Relaxed structures from a DFT study of an As dangling bond (backed by three Ga) near the interface of HfO2 on GaAs(110)

They can include metastable forms and reference structures, such as a clean host or a free molecule. Learned potentials proposed many of the starting structures, and made any amorphous part.

A reaction's end (As48FGa48H4Hf39O78, net moment 1 μB), relaxed in r2SCAN:
218
Lattice="11.3358 0 0 0 12.0234 0 -0.0142 0.5917 27.5038" pbc="T T T"
Ga 8.291 2.494 0.146
As 7.127 8.4 0.227
As 1.256 0.106 0.295
As 6.879 4.475 0.295
Ga 2.832 2.047 0.439
As 1.324 4.037 0.44
As 7.477 0.256 0.55
Ga 8.422 6.354 0.581
Ga 2.647 10.137 0.574
Ga 8.758 10.128 0.583
As 1.283 8.07 0.717
Ga 2.634 6.025 0.802
As 9.847 2.214 2.243
Ga 5.826 8.281 2.328
Ga 0.043 0.244 2.399
Ga 5.771 0.223 2.383
As 4.279 2.173 2.437
Ga 5.652 4.223 2.427
As 4.321 10.231 2.366
Ga 11.311 4.157 2.461
As 9.908 6.187 2.517
As 4.349 6.274 2.481
As 10.021 10.253 2.626
Ga 11.285 8.184 2.723
Ga 8.516 2.192 4.338
As 1.447 0.235 4.431
As 7.102 0.189 4.441
As 1.471 4.21 4.412
As 7.083 4.179 4.426
As 7.1 8.217 4.439
Ga 2.887 10.256 4.404
Ga 2.904 2.203 4.463
Ga 2.902 6.224 4.481
Ga 8.479 6.191 4.491
Ga 8.507 10.218 4.532
As 1.494 8.223 4.575
Ga 5.686 0.198 6.431
As 9.945 2.208 6.353
Ga 0.038 4.212 6.402
Ga 5.688 8.229 6.443
As 4.261 10.228 6.437
Ga 0.03 0.208 6.455
As 4.274 2.196 6.486
Ga 5.694 4.191 6.455
As 4.298 6.206 6.492
As 9.938 6.206 6.46
Ga 0.027 8.211 6.539
As 9.957 10.219 6.508
As 7.126 0.183 8.401
Ga 8.526 2.204 8.368
As 1.465 4.211 8.388
As 1.417 0.199 8.493
Ga 2.848 2.187 8.482
As 7.101 4.198 8.457
Ga 2.878 6.212 8.501
Ga 8.515 6.21 8.458
As 1.454 8.2 8.522
As 7.1 8.225 8.456
Ga 2.841 10.229 8.453
Ga 8.551 10.205 8.516
As 9.984 2.219 10.343
Ga 0.067 4.218 10.371
Ga 5.637 4.193 10.446
Ga 5.655 8.25 10.446
Ga 5.68 12.208 10.368
As 4.244 2.172 10.493
As 4.27 6.223 10.527
As 9.933 6.19 10.453
Ga 0.057 8.157 10.539
As 4.207 10.233 10.474
As 10.002 10.176 10.521
Ga 0.028 12.222 10.547
As 7.28 12.199 12.23
Ga 8.501 2.29 12.259
As 1.526 4.185 12.334
As 7.035 4.204 12.44
Ga 8.387 6.227 12.36
As 7.028 8.243 12.452
Ga 8.572 10.135 12.506
Ga 2.741 10.219 12.498
Ga 2.91 2.145 12.59
As 1.459 8.125 12.575
As 1.371 12.242 12.642
Ga 2.976 6.156 12.657
Ga 5.664 12.116 13.944
Ga 11.323 4.503 14.149
As 10.022 2.343 14.207
As 9.67 6.247 14.409
Ga 11.178 8.201 14.419
As 4.155 10.236 14.415
Ga 5.693 4.169 14.522
Ga 5.654 8.257 14.508
As 4.335 2.079 14.578
Ga 11.126 12.23 14.628
As 9.793 10.197 14.684
As 4.306 6.193 14.757
H 8.969 2.402 15.294
O 1.166 5.064 15.42
O 6.479 11.686 15.601
H 6.608 8.488 15.722
O 7.023 4.132 15.95
O 0.402 8.023 16.316
O 0.077 0.722 16.514
Hf 4.369 11.932 16.626
Hf 8.326 5.622 16.729
Hf 1.555 6.259 16.829
O 8.657 7.903 17.208
O 9.065 3.83 17.305
Hf 10.238 9.072 17.329
O 6.525 6.309 17.421
Hf 7.238 11.626 17.384
O 3.077 1.193 17.474
O 5.85 1.204 17.472
O 2.728 10.755 17.479
Hf 10.384 2.337 17.645
Hf 6.921 2.876 17.612
O 3.227 7.494 17.627
O 8.523 1.323 17.673
O 2.881 4.924 17.708
O 5.087 3.789 17.846
O 5.373 10.52 17.788
O 8.982 10.668 17.815
O 0.219 5.526 18.038
Hf 4.632 5.949 17.999
Hf 1.289 12.192 18.059
O 1.075 2.467 18.205
Hf 3.201 3.027 18.38
Hf 3.696 9.298 18.477
O 8.709 5.96 18.738
O 0.066 10.421 18.677
Hf 7.416 7.58 18.92
O 10.628 7.938 19.047
O 10.799 0.937 19.132
O 5.274 7.773 19.224
O 7.251 11.802 19.487
Hf 10.538 5.931 19.636
Hf 9.322 11.692 19.614
O 7.159 3.225 19.651
O 10.411 3.459 19.675
O 2.147 9.064 19.859
O 7.697 9.286 19.876
O 1.919 0.667 19.988
O 4.331 2.146 20.035
O 2.243 3.751 20.05
O 4.917 5.237 19.968
O 4.188 10.37 20.221
Hf 0.714 2.408 20.44
Hf 0.16 9.15 20.37
Hf 6.268 10.479 20.63
O 7.246 6.826 20.817
Hf 8.773 3.386 20.934
Hf 5.524 3.456 20.948
O 8.922 1.246 20.986
O 0.662 6.387 21.035
O 10.133 10.599 21.093
Hf 3.48 0.584 21.24
O 9.4 5.279 21.221
Hf 5.253 6.801 21.253
O 3.281 7.063 21.441
Hf 2.256 5.165 21.554
O 5.422 12.115 21.582
O 10.034 8.033 21.676
Hf 3.119 9.163 21.744
O 5.288 8.825 21.873
O 0.146 1.275 22.09
O 0.874 3.696 22.113
O 7.215 4.335 22.115
O 4.101 4.276 22.228
O 1.131 8.915 22.232
O 7.53 10.856 22.324
O 2.867 1.874 22.566
Hf 8.168 6.257 22.569
O 3.056 11.061 22.58
O 5.937 2.318 22.691
Hf 9.185 9.568 22.738
Hf 9.653 0.885 22.881
O 9.312 2.982 22.866
Hf 0.191 7.242 23.056
O 5.873 6.492 23.168
O 7.732 8.258 23.336
O 1.773 5.886 23.378
Hf 6.249 12.271 23.375
O 9.983 6.042 23.6
Hf 0.931 2.411 23.745
O 10.014 11.131 23.813
Hf 4.212 3.036 23.941
Hf 5.795 8.631 23.918
O 3.519 8.796 23.913
Hf 7.582 3.182 24.006
O 7.887 1.132 24.073
O 10.239 8.586 24.175
O 5.518 10.593 24.262
O 4.579 0.961 24.438
O 7.803 5.318 24.48
O 10.707 1.436 24.621
Hf 3.422 11.375 24.571
O 1.722 12.428 24.671
O 2.419 3.194 24.838
O 3.993 5.027 24.768
O 0.173 4.214 24.893
O 5.906 3.511 25.019
Hf 5.799 5.674 25.186
O 0.854 7.247 25.164
Hf 2.019 5.23 25.287
O 0.941 9.848 25.304
Hf 9.812 5.107 25.368
Hf 11.307 11.654 25.402
O 5.586 7.591 25.545
Hf 2.536 8.496 25.631
O 8.819 3.388 25.804
Hf 10.724 8.565 26.08
O 3.353 10.248 26.299
O 3.084 6.737 26.418
O 9.729 6.787 26.558
O 10.044 10.425 26.631
F 5.395 11.69 26.741
H 3.889 2.628 26.806
H 5.668 10.787 26.815

A reaction's end (As48FGa48H4Hf39O78, net moment 1 μB), relaxed in r2SCAN:
218
Lattice="11.3358 0 0 0 12.0234 0 -0.0142 0.5917 27.5038" pbc="T T T"
Ga 8.284 2.406 0.101
As 1.241 0.111 0.299
As 6.873 4.385 0.28
As 7.261 0.162 0.351
Ga 2.822 2.039 0.426
As 1.339 4.036 0.416
Ga 8.713 10.154 0.436
As 7.232 8.234 0.486
Ga 8.501 6.16 0.582
Ga 2.626 10.146 0.558
As 1.283 8.063 0.722
Ga 2.642 6.029 0.77
As 9.811 2.172 2.196
Ga -0.002 0.205 2.376
Ga 5.707 0.172 2.377
As 4.257 2.144 2.431
Ga 11.314 4.09 2.424
Ga 5.665 4.173 2.419
Ga 5.706 8.212 2.423
As 4.272 10.194 2.369
As 9.933 6.132 2.544
As 4.311 6.195 2.496
As 9.933 10.212 2.55
Ga 11.257 8.174 2.691
Ga 8.505 2.163 4.31
As 1.401 0.192 4.416
As 7.082 0.162 4.397
As 7.066 4.141 4.428
As 1.435 4.153 4.402
Ga 2.843 10.22 4.411
Ga 2.877 2.155 4.454
Ga 8.466 6.143 4.49
Ga 2.846 6.176 4.477
As 7.091 8.178 4.457
Ga 8.482 10.192 4.506
As 1.449 8.192 4.561
As 9.917 2.172 6.336
Ga 5.667 0.166 6.404
Ga 0.01 4.17 6.395
Ga 5.664 4.159 6.449
As 4.236 10.199 6.427
Ga 0.006 0.177 6.452
As 4.248 2.159 6.474
As 4.261 6.172 6.474
As 9.918 6.173 6.458
Ga 0.001 8.181 6.535
Ga 5.652 8.193 6.45
As 9.931 10.189 6.485
Ga 8.5 2.175 8.354
As 1.442 4.181 8.375
As 7.074 4.17 8.446
As 7.078 8.196 8.448
As 7.1 12.179 8.38
Ga 2.828 2.158 8.477
Ga 2.851 6.184 8.49
Ga 8.49 6.18 8.454
As 1.431 8.176 8.511
Ga 2.82 10.204 8.45
Ga 8.526 10.18 8.499
As 1.394 12.195 8.484
As 9.959 2.196 10.326
Ga 0.045 4.193 10.361
Ga 5.617 4.17 10.442
As 9.914 6.168 10.441
Ga 5.633 8.23 10.443
Ga 5.661 12.185 10.359
As 4.226 2.149 10.483
As 4.251 6.201 10.503
Ga 0.034 8.139 10.531
As 4.188 10.212 10.467
As 9.978 10.156 10.502
Ga 0.007 12.202 10.542
Ga 8.481 2.274 12.248
As 7.261 12.182 12.22
As 1.51 4.166 12.315
As 7.014 4.191 12.435
Ga 8.37 6.21 12.352
As 7.012 8.227 12.44
Ga 8.558 10.12 12.501
Ga 2.723 10.204 12.497
Ga 2.897 2.131 12.587
Ga 2.956 6.141 12.629
As 1.441 8.111 12.558
As 1.354 12.229 12.632
Ga 5.654 12.106 13.949
Ga 11.31 4.487 14.135
As 10.008 2.327 14.185
As 9.665 6.236 14.391
Ga 11.171 8.189 14.415
As 4.142 10.225 14.409
Ga 5.669 4.166 14.525
Ga 5.627 8.24 14.495
As 4.321 2.07 14.575
Ga 11.115 12.217 14.627
As 4.264 6.19 14.724
As 9.782 10.185 14.671
H 8.954 2.397 15.267
O 1.153 5.043 15.403
O 6.467 11.665 15.604
H 6.593 8.448 15.703
O 7.008 4.131 15.939
O 0.415 8.012 16.297
O 0.095 0.707 16.497
Hf 4.385 11.902 16.64
Hf 8.328 5.62 16.715
Hf 1.597 6.246 16.795
O 8.675 7.893 17.189
O 9.077 3.822 17.267
Hf 10.257 9.053 17.339
O 6.526 6.296 17.438
Hf 7.263 11.628 17.384
O 3.1 1.177 17.473
O 5.864 1.204 17.465
O 2.74 10.738 17.493
O 8.538 1.322 17.645
Hf 10.403 2.336 17.635
Hf 6.937 2.87 17.603
O 2.922 4.905 17.662
O 3.247 7.477 17.651
O 5.388 10.521 17.809
O 8.999 10.652 17.794
O 5.117 3.798 17.889
O 0.285 5.521 18.031
Hf 4.647 5.942 18.061
Hf 1.304 12.189 18.055
O 1.099 2.459 18.179
Hf 3.225 3.016 18.367
Hf 3.702 9.283 18.514
O 8.77 5.955 18.694
O 0.054 10.436 18.705
Hf 7.44 7.559 18.921
O 10.668 7.943 19.045
O 10.821 0.929 19.114
O 5.297 7.795 19.247
O 7.299 11.781 19.477
O 7.175 3.217 19.638
O 10.432 3.428 19.63
Hf 10.592 5.939 19.61
Hf 9.372 11.656 19.605
O 2.167 9.067 19.887
O 7.722 9.254 19.878
O 1.944 0.686 19.976
O 4.352 2.158 20.032
O 2.265 3.76 20.023
O 4.865 5.263 20.025
O 4.218 10.348 20.243
Hf 0.742 2.416 20.424
Hf 0.18 9.157 20.41
Hf 6.294 10.464 20.621
O 7.249 6.682 20.736
Hf 8.799 3.341 20.896
Hf 5.533 3.478 20.946
O 8.958 1.228 20.971
O 0.713 6.379 21.02
O 10.137 10.604 21.132
Hf 3.504 0.593 21.233
O 9.464 5.23 21.171
Hf 5.305 6.869 21.305
Hf 2.32 5.169 21.537
O 3.325 7.082 21.475
O 5.444 12.122 21.561
O 10.13 8.062 21.669
Hf 3.163 9.175 21.796
O 5.354 8.858 21.948
O 0.185 1.288 22.077
O 0.934 3.696 22.099
O 7.241 4.28 22.087
O 4.121 4.25 22.259
O 1.178 8.921 22.257
O 7.513 10.828 22.307
Hf 8.229 6.158 22.51
O 2.918 1.863 22.592
O 3.032 11.093 22.551
O 5.946 2.307 22.709
O 9.336 2.979 22.846
Hf 9.186 9.566 22.798
Hf 9.701 0.884 22.868
Hf 0.238 7.241 23.039
O 7.819 8.084 22.997
O 5.907 6.487 23.192
O 1.816 5.882 23.366
Hf 6.266 12.263 23.36
O 10.039 6.015 23.57
Hf 0.979 2.416 23.739
O 10.111 11.148 23.8
Hf 4.248 3.029 23.97
Hf 7.596 3.154 23.978
Hf 6.141 8.76 23.971
O 3.492 8.882 23.957
O 7.921 1.113 24.055
O 10.282 8.549 24.174
O 5.426 10.648 24.219
O 7.855 5.281 24.448
O 4.616 0.967 24.514
Hf 3.435 11.368 24.54
O 10.731 1.465 24.613
F 7.813 9.757 24.723
O 1.728 12.453 24.669
O 4.034 5.051 24.785
O 2.453 3.214 24.851
O 0.217 4.214 24.884
O 5.948 3.54 25.023
Hf 5.847 5.718 25.138
O 0.912 7.256 25.177
Hf 9.845 5.076 25.332
Hf 2.065 5.262 25.267
O 0.962 9.864 25.346
Hf -0.008 11.68 25.385
O 5.865 7.657 25.563
Hf 2.575 8.551 25.653
O 8.848 3.358 25.803
Hf 10.748 8.556 26.063
O 3.416 10.333 26.333
O 3.167 6.785 26.421
O 9.755 6.749 26.551
O 10.049 10.418 26.623
H 6.305 12.561 26.695
H 3.901 2.58 26.815

A reaction's end (As48FGa48H4Hf39O78, net moment 1 μB), relaxed in r2SCAN:
218
Lattice="11.3358 0 0 0 12.0234 0 -0.0142 0.5917 27.5038" pbc="T T T"
Ga 8.252 2.271 0.138
As 1.231 0.129 0.302
As 6.927 4.353 0.298
Ga 2.846 2.052 0.439
As 1.336 4.041 0.433
Ga 8.667 10.347 0.477
Ga 2.592 10.169 0.624
Ga 8.565 6.1 0.66
As 1.281 8.073 0.71
As 7.445 8.224 0.68
Ga 2.64 6.03 0.795
Ga 5.862 0.184 2.18
As 9.844 2.185 2.22
Ga 0.017 0.226 2.415
As 4.312 2.112 2.417
Ga 5.675 4.167 2.415
Ga 5.738 8.221 2.441
As 4.327 10.228 2.352
Ga 0.025 4.066 2.487
As 4.335 6.203 2.495
As 9.998 6.109 2.601
As 9.963 10.238 2.553
Ga 11.261 8.192 2.709
As 7.088 0.162 4.343
Ga 8.523 2.153 4.314
As 1.451 0.198 4.426
As 1.503 4.145 4.432
As 7.087 4.143 4.427
Ga 2.899 10.23 4.397
Ga 2.941 2.144 4.451
Ga 8.482 6.15 4.514
Ga 2.881 6.186 4.489
As 7.11 8.188 4.481
Ga 8.505 10.211 4.504
As 1.487 8.205 4.554
As 9.941 2.175 6.343
Ga 5.708 0.166 6.373
Ga 0.041 4.17 6.403
As 4.27 10.203 6.432
Ga 0.034 0.182 6.451
As 4.291 2.158 6.482
Ga 5.693 4.165 6.451
As 4.294 6.181 6.491
As 9.949 6.176 6.471
Ga 0.03 8.19 6.529
Ga 5.689 8.201 6.473
As 9.956 10.194 6.486
Ga 8.527 2.179 8.359
As 1.468 4.184 8.39
Ga 2.846 10.209 8.446
As 7.129 12.181 8.368
Ga 2.855 2.161 8.474
As 7.102 4.176 8.454
Ga 2.877 6.189 8.499
Ga 8.521 6.184 8.467
As 1.457 8.181 8.513
As 7.108 8.2 8.473
Ga 8.557 10.184 8.502
As 1.419 12.2 8.49
As 9.984 2.202 10.34
Ga 5.684 12.19 10.342
Ga 0.071 4.198 10.373
Ga 5.638 4.176 10.443
As 4.248 2.154 10.486
As 4.27 6.207 10.525
As 9.94 6.172 10.46
Ga 0.062 8.142 10.534
Ga 5.656 8.234 10.455
As 4.209 10.217 10.469
As 10.004 10.159 10.512
Ga 0.029 12.207 10.543
As 7.281 12.187 12.211
Ga 8.501 2.279 12.256
As 1.527 4.173 12.338
As 7.035 4.194 12.441
Ga 8.39 6.215 12.364
As 7.03 8.231 12.458
Ga 8.573 10.125 12.498
Ga 2.745 10.21 12.495
Ga 2.912 2.132 12.584
As 1.461 8.116 12.574
As 1.371 12.231 12.64
Ga 2.977 6.146 12.656
Ga 5.674 12.108 13.934
As 10.018 2.339 14.209
Ga 11.326 4.499 14.155
As 9.671 6.242 14.416
Ga 11.177 8.198 14.418
As 4.16 10.233 14.413
Ga 5.693 4.167 14.524
Ga 5.653 8.251 14.513
As 4.342 2.069 14.567
Ga 11.123 12.227 14.625
As 9.791 10.193 14.681
As 4.302 6.189 14.757
H 8.966 2.391 15.297
O 1.164 5.062 15.429
O 6.494 11.698 15.591
H 6.605 8.48 15.728
O 7.019 4.136 15.955
O 0.399 8.028 16.319
O 0.07 0.728 16.513
Hf 4.36 11.947 16.613
Hf 8.322 5.629 16.739
Hf 1.556 6.268 16.829
O 8.654 7.904 17.22
O 9.056 3.833 17.312
Hf 10.232 9.077 17.331
O 6.523 6.313 17.432
Hf 7.223 11.623 17.384
O 3.071 1.208 17.465
O 5.845 1.208 17.468
O 2.725 10.769 17.478
Hf 10.38 2.344 17.641
Hf 6.915 2.881 17.618
O 3.231 7.507 17.625
O 8.52 1.323 17.696
O 2.878 4.938 17.72
O 5.083 3.798 17.846
O 5.366 10.523 17.762
O 8.97 10.669 17.815
O 0.217 5.546 18.043
Hf 4.631 5.96 18.014
Hf 1.286 12.204 18.055
O 1.069 2.486 18.199
Hf 3.198 3.039 18.378
Hf 3.702 9.311 18.47
O 0.062 10.436 18.673
O 8.704 5.963 18.752
Hf 7.41 7.583 18.937
O 10.8 0.953 19.133
O 10.627 7.953 19.056
O 5.271 7.773 19.234
O 7.237 11.798 19.492
Hf 10.538 5.944 19.643
Hf 9.312 11.713 19.601
O 7.148 3.238 19.657
O 10.409 3.482 19.679
O 2.147 9.082 19.858
O 7.694 9.286 19.895
O 1.919 0.69 19.979
O 4.335 2.16 20.031
O 4.916 5.243 19.981
O 2.245 3.759 20.054
O 4.206 10.368 20.215
Hf 0.707 2.424 20.436
Hf 0.158 9.174 20.371
Hf 6.274 10.483 20.66
O 7.238 6.832 20.837
Hf 8.767 3.411 20.933
O 8.915 1.268 20.971
Hf 5.522 3.467 20.963
O 0.66 6.393 21.044
O 10.122 10.62 21.087
Hf 3.483 0.608 21.224
O 9.399 5.301 21.235
Hf 5.251 6.799 21.283
O 3.276 7.071 21.437
Hf 2.255 5.172 21.558
O 5.413 12.121 21.602
O 10.038 8.052 21.684
Hf 3.123 9.163 21.731
O 5.285 8.825 21.888
O 0.146 1.294 22.087
O 0.877 3.708 22.114
O 7.206 4.351 22.124
O 4.103 4.302 22.245
O 1.135 8.924 22.232
O 7.529 10.873 22.346
O 3.012 11.069 22.538
O 2.886 1.876 22.573
Hf 8.172 6.27 22.587
O 5.915 2.327 22.708
Hf 9.185 9.585 22.739
Hf 9.646 0.9 22.861
O 9.311 3 22.855
Hf 0.193 7.255 23.058
O 5.854 6.52 23.209
O 7.732 8.279 23.339
O 1.775 5.899 23.384
Hf 6.235 12.289 23.398
O 9.988 6.059 23.619
Hf 0.92 2.431 23.749
O 10.02 11.15 23.801
Hf 5.8 8.65 23.946
O 3.518 8.797 23.939
O 7.896 1.143 24.049
Hf 4.221 3.061 23.961
Hf 7.594 3.188 24.024
O 10.243 8.607 24.186
O 5.452 10.617 24.215
O 4.559 0.971 24.486
O 7.806 5.336 24.491
Hf 3.36 11.422 24.504
O 10.683 1.462 24.616
O 1.68 12.476 24.651
O 2.417 3.224 24.827
O 4.008 5.051 24.804
O 0.179 4.225 24.893
O 5.915 3.535 25.024
Hf 5.824 5.697 25.226
O 0.872 7.291 25.162
Hf 2.032 5.253 25.289
O 0.95 9.898 25.328
Hf 9.813 5.089 25.378
Hf 11.271 11.686 25.401
O 5.737 7.632 25.607
Hf 2.514 8.533 25.645
O 8.816 3.377 25.786
Hf 10.708 8.583 26.091
O 3.389 10.351 26.296
O 3.109 6.787 26.413
O 9.773 6.766 26.579
O 10.004 10.442 26.6
H 4.775 10.293 26.65
H 3.88 2.608 26.782
F 5.726 10.28 26.888
As 7.072 0.741 27.497

A reaction's end (As48FGa48H4Hf39O78, net moment 1 μB), relaxed in r2SCAN:
218
Lattice="11.3358 0 0 0 12.0234 0 -0.0142 0.5917 27.5038" pbc="T T T"
Ga 8.191 2.278 0.082
As 1.243 0.135 0.271
As 6.912 4.414 0.267
H 3.414 7.91 0.282
Ga 2.812 2.064 0.441
As 1.173 3.934 0.44
As 7.39 8.327 0.412
Ga 8.773 10.387 0.397
Ga 8.595 6.169 0.544
Ga 2.701 10.236 0.52
As 1.421 8.076 0.766
Ga 2.547 5.837 0.877
Ga 5.873 0.181 2.184
As 9.76 2.145 2.212
Ga 5.582 8.207 2.282
As 4.303 10.266 2.349
Ga 0.01 0.231 2.37
As 4.313 2.114 2.4
Ga 5.692 4.163 2.408
Ga 11.255 4.033 2.492
As 4.28 6.142 2.514
As 9.957 6.142 2.546
As 9.97 10.222 2.52
Ga 11.283 8.183 2.713
As 7.075 0.151 4.347
Ga 8.504 2.132 4.326
As 7.081 8.185 4.312
As 1.424 0.207 4.398
Ga 2.924 2.152 4.428
As 1.451 4.14 4.41
As 7.088 4.137 4.421
Ga 2.868 10.239 4.392
Ga 2.845 6.171 4.513
Ga 8.462 6.157 4.476
Ga 8.492 10.2 4.466
As 1.475 8.204 4.573
As 9.926 2.173 6.343
Ga 0.018 0.181 6.434
Ga 5.687 0.163 6.371
Ga 0.02 4.17 6.399
Ga 5.685 4.162 6.443
As 9.926 6.181 6.442
Ga 5.669 8.201 6.375
As 4.25 10.203 6.412
As 4.272 2.161 6.462
As 4.283 6.176 6.482
Ga 0.009 8.191 6.537
As 9.934 10.191 6.46
Ga 8.515 2.179 8.36
As 1.456 4.19 8.379
As 7.09 4.176 8.446
Ga 8.505 6.187 8.446
As 7.09 8.203 8.395
Ga 2.835 10.208 8.441
As 7.112 12.185 8.362
Ga 2.842 2.163 8.463
Ga 2.867 6.194 8.497
As 1.443 8.183 8.513
Ga 8.539 10.187 8.482
As 1.407 12.199 8.471
As 9.977 2.207 10.333
Ga 5.673 12.195 10.344
Ga 0.062 4.205 10.369
Ga 5.63 4.178 10.443
As 9.928 6.179 10.441
Ga 5.648 8.238 10.405
As 4.234 2.158 10.478
As 4.264 6.212 10.51
Ga 0.049 8.149 10.536
As 4.201 10.22 10.458
As 9.991 10.164 10.492
Ga 0.023 12.209 10.536
As 7.277 12.194 12.206
Ga 8.497 2.287 12.254
As 1.518 4.184 12.335
As 7.028 4.201 12.44
Ga 8.385 6.222 12.354
As 7.024 8.238 12.409
Ga 8.569 10.13 12.49
Ga 2.743 10.217 12.498
Ga 2.904 2.141 12.585
Ga 2.97 6.158 12.642
As 1.451 8.126 12.571
As 1.363 12.237 12.635
Ga 5.681 12.121 13.942
As 10.015 2.349 14.202
Ga 11.319 4.514 14.159
As 9.66 6.255 14.412
Ga 11.173 8.205 14.427
As 4.169 10.24 14.407
Ga 5.686 4.186 14.533
Ga 5.653 8.25 14.476
As 4.343 2.081 14.565
Ga 11.112 12.234 14.631
As 4.284 6.207 14.737
As 9.781 10.198 14.676
H 8.96 2.409 15.287
O 1.152 5.076 15.436
O 6.501 11.711 15.599
H 6.648 8.455 15.66
O 7.011 4.164 15.967
O 0.405 8.036 16.32
O 0.075 0.729 16.509
Hf 4.373 11.946 16.622
Hf 8.323 5.654 16.754
Hf 1.581 6.276 16.834
O 8.662 7.915 17.236
O 9.071 3.853 17.3
Hf 10.246 9.086 17.349
Hf 7.238 11.641 17.396
O 3.079 1.214 17.456
O 5.852 1.225 17.473
O 6.527 6.342 17.458
O 2.749 10.774 17.495
Hf 6.93 2.894 17.625
O 8.521 1.345 17.689
Hf 10.385 2.354 17.653
O 2.909 4.943 17.705
O 3.261 7.51 17.658
O 5.383 10.531 17.759
O 8.99 10.688 17.821
O 5.105 3.82 17.889
O 0.253 5.566 18.063
Hf 4.652 5.971 18.067
Hf 1.295 12.204 18.054
O 1.074 2.486 18.194
Hf 3.212 3.04 18.375
Hf 3.731 9.319 18.503
O 0.088 10.43 18.674
O 8.719 5.97 18.768
Hf 7.435 7.598 18.975
O 10.805 0.945 19.132
O 10.631 7.963 19.067
O 5.304 7.802 19.291
O 7.251 11.797 19.503
Hf 9.324 11.705 19.631
O 7.179 3.255 19.661
O 10.414 3.475 19.67
Hf 10.559 5.958 19.657
O 2.182 9.102 19.879
O 7.745 9.302 19.924
O 1.941 0.697 19.969
O 4.36 2.178 20.023
O 2.257 3.766 20.037
O 4.947 5.29 20.019
O 4.267 10.347 20.241
Hf 0.721 2.42 20.433
Hf 0.193 9.169 20.383
Hf 6.318 10.484 20.71
Hf 8.79 3.418 20.947
O 7.272 6.851 20.875
O 8.921 1.271 20.987
Hf 5.541 3.491 20.953
O 0.706 6.431 21.025
O 10.151 10.607 21.098
Hf 3.503 0.622 21.223
O 9.442 5.301 21.258
Hf 5.29 6.839 21.349
Hf 2.272 5.174 21.545
O 3.319 7.094 21.505
O 5.438 12.131 21.613
O 10.07 8.043 21.709
Hf 3.161 9.199 21.78
O 5.35 8.861 21.993
O 0.125 1.296 22.075
O 0.873 3.713 22.086
O 7.221 4.377 22.131
O 4.113 4.303 22.223
O 1.165 8.938 22.236
O 7.572 10.893 22.385
O 2.87 1.921 22.524
O 3.004 11.114 22.502
Hf 8.221 6.29 22.62
O 5.925 2.353 22.71
Hf 9.227 9.578 22.77
Hf 9.63 0.9 22.892
O 9.305 3.009 22.877
Hf 0.263 7.273 23.072
O 5.91 6.559 23.28
O 1.756 5.845 23.367
O 7.78 8.274 23.378
Hf 6.225 12.32 23.423
Hf 0.918 2.413 23.724
O 10.027 6.091 23.656
O 10.054 11.149 23.812
Hf 4.189 3.026 23.927
Hf 7.577 3.223 24.014
O 3.529 9.002 23.95
O 7.885 1.176 24.078
Hf 5.867 8.722 24.069
O 10.35 8.621 24.196
O 5.499 10.661 24.287
O 4.52 0.953 24.443
O 7.808 5.354 24.517
Hf 3.351 11.301 24.53
O 10.7 1.456 24.616
O 1.719 12.485 24.603
O 3.954 5.032 24.704
O 2.402 3.182 24.834
O 0.149 4.205 24.887
O 5.879 3.581 25.013
Hf 5.713 5.688 25.195
O 1.078 7.325 25.161
Hf 1.992 5.203 25.278
Hf 9.808 5.1 25.391
O 1.117 9.938 25.361
Hf 0.023 11.672 25.373
O 5.065 7.614 25.545
O 8.796 3.376 25.795
Hf 2.931 8.387 25.811
F 7.112 9.073 25.973
Hf 10.971 8.605 26.052
O 3.505 10.368 26.344
O 3.039 6.471 26.557
O 9.867 6.804 26.561
O 10.124 10.421 26.613
H 3.856 2.715 26.798
As 7.05 0.694 27.476
